Simulation summary

## amorphous gallium zinc oxide with an atomic Ga:Zn ratio of 2:1, Ga atom (bonded to 4 O; 3.18 Å from the defect) at an O vacancy holding two H (charge +2; as one H on metal and a hydroxyl; the missing O was bonded to 2 Ga and 1 Zn; nearest metals Ga at 1.8 Å, Ga at 1.9 Å, Zn at 3.2 Å, Ga at 3.4 Å and Ga at 3.5 Å)
r²SCAN results
remark: not checked against measurements; a learned potential made the glass; without the cell's charged background, about 0.2 eV higher per unit of positive charge; with the core hole its sign may differ
Ga 1s BE shift (initial state only) vs. mean Ga BE of the defect-free film: -0.07 eV
Ga 1s binding energy shift in the initial-state approximation, relative to the same atom without the defect: 0.10 eV